Simulation summary

We ran r2SCAN+rVV10 on Bi incorporated on the Mo sublattice (Bi_Mo) (site 3 of 3) in monoclinic Mo3Se8Ta (Pm, no. 6) (substitution level 1/6) and found that its ΔE_sub is 4.03 eV.